First-principles data

rhombohedral Cd5SSe3Te (R3m) was studied in SevenNet-l3i5 (machine-learned potential), where its formation energy equals -0.6 eV per atom.
triclinic MgCdZn4Se4STe (P1) was studied in PBEsol, where its formation energy equals -0.7 eV per atom.
Within PBEsol, tetragonal Au5Al (P4/mmm) is found to have a formation energy of -0.2 eV per atom.
tetragonal Ta2NbIn (P4/mmm) was studied in MACE-MPA-0 (machine-learned potential), where its formation energy equals 0.1 eV per atom.
Within PBEsol, Nb3CoIr2Al6 (Cmmm) is found to have a formation energy of -0.6 eV per atom.
orthorhombic Mo2Sn3Sb (Fmm2) was studied in SOGGA11, where its formation energy equals -0.1 eV per atom.
Within PBEsol+D3, triclinic B6AsP3Sb2 (P1) (remark: doubtful: it includes the strain energy of another functional's geometry) is found to have a formation energy of -0.1 eV per atom.
Within PBEsol, monoclinic LuScGa4S8 (C2/m) is found to have a formation energy of -1.0 eV per atom.